DFT results

With PBEsol, we obtain for the (10-11) surface of Y2Cu3Zn8Al6 in R-3m a surface energy per unit area of 1.2 J/m2.

With PBEsol, we obtain for the (01-16) surface of Cs7Ag3 in P-3m1 a surface energy per unit area of 0.1 J/m2.

Calculations on the (0001) platinum disulfide surface in No. 166 with r2SCAN+D4 yield a surface energy per unit area of 0.1 J/m2.

Calculations on the (11-3) Cs2MnWN4 surface in No. 8 with r2SCAN yield a surface energy per unit area of 0.5 J/m2.

Calculations on the (203) surface of In5S7 in C2/m with r2SCAN yield a surface energy per unit area of 0.2 J/m2.

With r2SCAN+rVV10, we obtain for the (211) Ga2Se5 surface in No. 87 a surface energy per unit area of 0.4 J/m2.

Calculations on the (0001) cadmium chloride surface in No. 164 with r2SCAN+rVV10 yield a surface energy per unit area of 0.1 J/m2.

With r2SCAN, we obtain for the (10-1) Ca4LaBiTa2O12 surface in No. 1 (remark: perhaps lowered by a distortion) a surface energy per unit area of 1.2 J/m2.

With r2SCAN+rVV10, we obtain for the (0001) TlLaS2 surface in No. 166 (remark: may be polar) a surface energy per unit area of 0.9 J/m2.

With r2SCAN, we obtain for the (112) surface of Ti5N2 in C2/c a surface energy per unit area of 2.3 J/m2.

Calculations on the (211) Mg3Hg surface in No. 221 with r2SCAN yield a surface energy per unit area of 0.7 J/m2.

Calculations on the (102) silica surface in No. 81 with PBEsol (remark: may be polar) yield a surface energy per unit area of 1.2 J/m2. When SiO2 (phase not stated) is measured, the mean surface energy is 0.307 J/m² (silica).

With r2SCAN+rVV10, we obtain for the (11-22) KTaSe3 surface in No. 194 a surface energy per unit area of 0.2 J/m2.

Calculations on the (11-26) Mg2InSbTe2 surface in No. 160 with r2SCAN+rVV10 yield a surface energy per unit area of 0.5 J/m2.

Calculations on the (101) NaCa3Gd4Ti3Ta4NbO28 surface in No. 1 with r2SCAN yield a surface energy per unit area of 1.3 J/m2.

Calculations on the (010) scandium vanadate surface in No. 13 with r2SCAN yield a surface energy per unit area of 0.3 J/m2.

With r2SCAN, we obtain for the (213) anatase hafnium oxide surface a surface energy per unit area of 1.4 J/m2.

Calculations on the (211) surface of Mg6MnO8 in Fm-3m with r2SCAN yield a surface energy per unit area of 2.3 J/m2.

Calculations on the (100) Ra2HfTiO6 surface in No. 225 with r2SCAN yield a surface energy per unit area of 1.1 J/m2.

Calculations on the (321) tetragonal triiron boride surface in No. 82 with r2SCAN yield a surface energy per unit area of 2.6 J/m2.

With r2SCAN, we obtain for the (10-11) CsTa3O8 surface in No. 167 (remark: may be polar) a surface energy per unit area of 0.8 J/m2.

With r2SCAN, we obtain for the (012) AcGaN2 surface in No. 19 a surface energy per unit area of 1.1 J/m2.

Calculations on the (103) surface of SrMg2N2 in Pnma with r2SCAN (remark: may be polar) yield a surface energy per unit area of 1.1 J/m2.

With r2SCAN, we obtain for the (210) Nb3O7F surface in No. 59 (remark: may be polar) a surface energy per unit area of 0.8 J/m2.